{"formula": "HfS2", "sg": "No. 166", "case": "isolated sheet, layer count 2", "xc": "DFT (LDA)", "cleavage energy [J m-2]": 0.15}
{"formula": "LaHBr2", "sg": "No. 194", "case": "isolated sheet, thickness 1 layer", "xc": "HSE06+D3", "cleavage energy [J m-2]": 0.16}